GGA-PBEsol run on NiGe2 (nickel digermanide) (Fm-3m, cubic) finished: volume = 15 Å³ per atom
GGA-PBEsol run on Al3Y4N7 (R3m, rhombohedral) finished: volume = 12 Å³ per atom
AM05 run on Ag5MgSr (I-4m2, tetragonal), +1% (001) biaxial strain finished: computed band gap = 0.0 eV
r²SCAN run on GaCo4Fe (C2/m, monoclinic) finished: density of states within about 0.2 eV of the Fermi level = 0.673 states/eV per atom, spin polarisation near the Fermi level = -56.95 %, largest spin moment on one atom = 2.899 μB